Calculated properties

aniline adsorbed on Si(110), with one H on each top Si atom, coverage 0.80 per nm², intact by r2SCAN+rVV10 (remark: not checked against measurements) -> adsorption energy (negative if bound) -0.49 eV
RuCp2 adsorbed on hydroxylated bixbyite In2O3(111), with 3.4 bridging OH per nm², coverage 0.56 per nm², intact by ωB97M-V//r2SCAN+rVV10 (remark: not checked against measurements) -> adsorption energy (negative if bound) -1.00 eV